Simulation summary

Task: estimate the HSE06 result for As on Si's site next to Zn on Si's site in diamond cubic Si (space group Fd-3m) (charge 0, spin 1/2, about Cs symmetry, nucleus: Si with 3 Si at 2.33 to 2.36 Å and 1 Zn at 2.41 Å, with the most spin, mean of 2 alike).
Answer: spin-up minus spin-down electron count in the atom's Voronoi cell 0.174 electrons, net s-electron spin within the atom's projector augmented-wave sphere 0.009 electrons, l = 1 component of the spin population in the atom's PAW sphere 0.073 electrons and d-projected spin magnetization within the atom's PAW sphere 0.002 electrons

Q: What does r²SCAN on HSE06 geometries give for a fluorine atom occupying a carbon lattice site (FC) in 4H-silicon carbide (4H polytype, charge 0, spin 1/2, on the quasi-cubic site of C, about Cs symmetry, nucleus: C with 4 Si at 1.87 to 1.89 Å, 4.4 Å from the atom with the most spin, mean of 2 alike)?
A: The spin-up minus spin-down electron count in the atom's Voronoi cell is 0.020 electrons.

Q: What does DD-PBE0 on HSE06 geometries give for gold at an interstitial site (Auᵢ) in baddeleyite-type hafnia (charge +2, spin 1/2, about Ci symmetry, nucleus: Hf with 7 O at 2.02 to 2.32 Å, 3.32 Å from the atom with the most spin, mean of 2 alike) (remark: this charge is never the stable one)?
A: The spin-up minus spin-down electron count in the atom's Voronoi cell is 0.000 electrons.

Q: What does HSE06 give for a magnesium atom occupying a tin lattice site (MgSn) in rutile tin dioxide (charge +1, spin 3/2, about Cs symmetry, nucleus: Sn with 6 O at 2.02 to 2.08 Å, 4.26 Å from the atom with the most spin, mean of 2 alike) (remark: a lower, rearranged state exists; the ground state is unsure)?
A: The spin-up minus spin-down electron count in the atom's Voronoi cell is -0.001 electrons and the l = 1 component of the spin population in the atom's PAW sphere is -0.001 electrons.

Task: estimate the HSE06 result for the phosphorus-phosphorus pair (PSi–PSi) in β-silicon nitride (charge +1, spin 1/2, about C1 symmetry, nucleus: Si with 4 N at 1.72 to 1.75 Å, 5.99 Å from the atom with the most spin) (remark: this charge is never the stable one).
Answer: spin-up minus spin-down electron count in the atom's Voronoi cell 0.008 electrons, net s-electron spin within the atom's projector augmented-wave sphere 0.002 electrons, l = 1 component of the spin population in the atom's PAW sphere 0.004 electrons and d-projected spin magnetization within the atom's PAW sphere 0.001 electrons

Task: estimate the HSE06 result for a zirconium–oxygen divacancy (VZr–VO) in monoclinic zirconium dioxide (space group P2₁/c, no. 14) (charge -3, spin 1/2, on the O site with 3 Zr at a mean 2.09 Å, about C1 symmetry, nucleus: Zr with 6 O at 2.04 to 2.26 Å, with the most spin).
Answer: spin-up minus spin-down electron count in the atom's Voronoi cell 0.402 electrons, net s-electron spin within the atom's projector augmented-wave sphere 0.038 electrons, l = 1 component of the spin population in the atom's PAW sphere 0.007 electrons, d-projected spin magnetization within the atom's PAW sphere 0.189 electrons and Nf↑ − Nf↓ in the atom's PAW sphere 0.001 electrons

Q: What does HSE06 give for a vacancy on the silicon sublattice (VSi) in zinc blende Si₀.₅Ge₀.₅ (an ordered alloy, charge +1, spin 1/2, about C3v symmetry, nucleus: Ge with 3 Si at 2.41 Å, with the most spin) (remark: sensitive to the k-mesh)?
A: The spin-up minus spin-down electron count in the atom's Voronoi cell is 0.429 electrons, the net s-electron spin within the atom's projector augmented-wave sphere is 0.053 electrons, the l = 1 component of the spin population in the atom's PAW sphere is 0.193 electrons and the d-projected spin magnetization within the atom's PAW sphere is -0.001 electrons.

Task: estimate the DD-PBE0 on HSE06 geometries result for antisite aluminum on the nitrogen sublattice (AlN) in wurtzite aluminum nitride (space group P6₃mc, no. 186) (charge +1, spin 3/2, about C3v symmetry, nucleus: Al with 4 N at 1.87 to 1.90 Å, 4.91 Å from the atom with the most spin, mean of 6 alike).
Answer: spin-up minus spin-down electron count in the atom's Voronoi cell 0.007 electrons

Task: estimate the r²SCAN on HSE06 geometries result for a silicon–oxygen divacancy (VSi–VO) in hafnium silicate (space group I4₁/amd, no. 141) (charge -3, spin 1/2, about Cs symmetry, nucleus: Hf with 7 O at 1.98 to 2.37 Å, 3.64 Å from the atom with the most spin).
Answer: spin-up minus spin-down electron count in the atom's Voronoi cell 0.200 electrons

Task: estimate the PBEsol on HSE06 geometries result for an iron atom occupying a silicon lattice site (FeSi) in sinoite (disilicon dinitride oxide) (charge -2, spin 2, about C1 symmetry, nucleus: Si with 3 N at 1.64 to 1.75 Å and 1 O at 1.65 Å, 2.97 Å from the atom with the most spin).
Answer: spin-up minus spin-down electron count in the atom's Voronoi cell 0.016 electrons

Q: What does r²SCAN on HSE06 geometries give for the gallium-carbon pair (GaSi–CO) in alpha-quartz silica (space group P3₂21, no. 154) (charge 0, spin 1/2, about C1 symmetry, nucleus: C with 1 O at 1.38 Å, 1 Si at 1.83 Å and 1 Ga at 1.89 Å, part of the defect and with the most spin)?
A: The spin-up minus spin-down electron count in the atom's Voronoi cell is 0.762 electrons.

Task: estimate the PBEsol on HSE06 geometries result for fluorine at an interstitial site (Fᵢ) in wurtzite gallium nitride (space group P6₃mc, no. 186) (charge 0, spin 1/2, about Cs symmetry, nucleus: Ga with 4 N at 1.93 to 1.95 Å, 4.1 Å from the atom with the most spin, mean of 2 alike) (remark: this charge is never the stable one).
Answer: spin-up minus spin-down electron count in the atom's Voronoi cell 0.004 electrons

Q: What does PBEsol on HSE06 geometries give for Cu on Zn's site next to F on O's site in wurtzite ZnO (space group P63mc) (charge +1, spin 1/2, about Cs symmetry, nucleus: F with 3 Zn at 2.10 to 2.12 Å, part of the defect, 2.48 Å from the atom with the most spin)?
A: The spin-up minus spin-down electron count in the atom's Voronoi cell is -0.001 electrons.